Nb4Te3SeS4 (Pm, #6) by HSE06+D3(BJ) → calculated VBM–CBM gap 0.0 eV
MnV2GeN (I4/mcm, #140) by HSE06 (remark: doubtful) → calculated VBM–CBM gap 0.0 eV
SnZr2Hf2S10 (C2/m, #12), nanosheet, 2-layer by r2SCAN+D3(BJ) → calculated VBM–CBM gap 1.3 eV
CoN (F-43m, #216) by r2SCAN → calculated VBM–CBM gap 0.0 eV